Calculations on an In atom (bonded to 4 O; to 5 O without the defect; 2.41 Å from the defect) at interstitial H (charge +1; as a hydroxyl; nearest metals In at 2.4 Å, In at 2.4 Å, In at 3.0 Å, Ga at 3.1 Å and Ga at 3.1 Å) in amorphous In-Ga oxide (In:Ga = 2:1) with r2SCAN (remark: not checked against measurements; a learned potential made the glass; without the cell's charged background, about 0.2 eV higher per unit of positive charge; with the core hole its sign may differ) yield an initial-state In 1s binding-energy shift (relative to its element's mean in the defect-free film) of 0.35 eV and an initial-state In 1s binding-energy shift (relative to the same atom without the defect) of -0.17 eV.